Calculated properties

Q: What does DFT-LDA give for LaB6 in Pm-3m?
A: The lowest optical phonon at the zone centre (negative if imaginary) is 189.1 cm⁻¹.